Simulation summary

Compound; System; Method; Remark; Optical effective mass of holes m*_opt [m_0]; ħω_p [eV]
γ-InSe (R3m) doped with P on 6.25% of the Se sites (1.1×10²¹ cm⁻³); 3D bulk layered phase, charge-neutral ordered dopants, site bonded to 3 In, lower half of its layer along z, undoped r2SCAN+rVV10 cell, 3m dopant site, no spin-orbit; TASK on r²SCAN+rVV10 geometries; "the same calculation in HSE06 missed its lab check; another form is close in energy, and other methods may prefer it; the mass is rough, as the band is strongly mixed"; 0.684; 1.46